fluorinated monoclinic HfO2(-111), with 18.3 F per nm², surface Hf atom (bonded to 6 F, and to N of the adsorbate; 0.2 Å below the adsorbate-free surface's top heavy atom) beside intact adsorbed HfCp(NMe2)3, coverage 0.76 per nm² by PBEsol ΔSCF on r2SCAN+rVV10 geometries (remark: its lab check passed, but had no case like this; the surface is metastable, as it has a lower form; a bond of the surface opens; less sure, as electrons probably drifted into a level that the hole pulls down; less sure for a transition metal in a compound) => Hf 4f7/2 binding energy shift relative to the substrate peak 1.35 eV